formula  system  theory  remark  result
methylated amorphous SiO2 with 2.8 Si-CH3/nm² and 1.4 OH/nm² (model of SiOCH)  butylsilane adsorbed, slab cell with a surface area of 1.45 nm²  r²SCAN+rVV10  one patch of a glass that a learned potential made; the slab may have a lower form  difference in cell dipole moment, after minus before adsorption (positive if its positive end points outward) -0.09 e Å; ZPE correction to E_ads 0.03 eV; harmonic adsorption entropy at 250 °C and 1 bar -177 J/(mol K)
non-crystalline Si3N4 with 4.3 surface NH2 and 4.3 surface NH per square nanometer  H2O adsorbed on a full inhibitor layer of benzotriazole (bound by benzotriazole + NH2* → C6H4N3* + NH3; 3.4 per nm²), slab cell with a surface area of 1.16 nm²  r²SCAN+rVV10  one patch of a glass that a learned potential made; the slab has a lower form  difference in cell dipole moment, after minus before adsorption (positive if its positive end points outward) 0.00 e Å; ZPE correction to E_ads 0.10 eV; harmonic adsorption entropy at 250 °C and 1 bar -138 J/(mol K)
OH-terminated amorphous HfO2 (6.7 OH nm⁻²)  thiophene adsorbed, slab cell with a surface area of 1.19 nm²  r²SCAN+rVV10  one patch of a glass that a learned potential made  difference in cell dipole moment, after minus before adsorption (positive if its positive end points outward) 0.01 e Å; ZPE correction to E_ads 0.02 eV; harmonic adsorption entropy at 250 °C and 1 bar -148 J/(mol K)
bare Mo(110)  1,3-dimethylimidazol-2-ylidene adsorbed, 1.12 nm² cell  r²SCAN+rVV10  -  difference in cell dipole moment, after minus before adsorption (positive if its positive end points outward) 0.74 e Å; ΔΦ -1.23 eV; ZPE correction to E_ads -0.03 eV; harmonic adsorption entropy at 250 °C and 1 bar -211 J/(mol K)
Cu(111) (clean surface)  bis(hexafluoroacetylacetonato)copper adsorbed, slab cell with a surface area of 1.48 nm²  r²SCAN+rVV10  a lower, reacted state exists; the adsorbed molecule has a nearly broken bond  difference in cell dipole moment, after minus before adsorption (positive if its positive end points outward) -0.21 e Å; ΔΦ 0.25 eV; ZPE correction to E_ads -0.10 eV; harmonic adsorption entropy at 250 °C and 1 bar -168 J/(mol K)
W(110) (clean surface)  iodoethane adsorbed, slab cell with a surface area of 1.13 nm²  r²SCAN+rVV10  -  difference in cell dipole moment, after minus before adsorption (positive if its positive end points outward) 0.61 e Å; ΔΦ -0.99 eV; ZPE correction to E_ads -0.02 eV; harmonic adsorption entropy at 250 °C and 1 bar -159 J/(mol K)
OH-terminated amorphous Al2O3 (7.2 OH nm⁻²)  ethanol adsorbed, slab cell with a surface area of 1.11 nm²  r²SCAN+rVV10  one patch of a glass that a learned potential made; the slab has a lower form  difference in cell dipole moment, after minus before adsorption (positive if its positive end points outward) 0.43 e Å; ZPE correction to E_ads 0.07 eV; harmonic adsorption entropy at 250 °C and 1 bar -171 J/(mol K)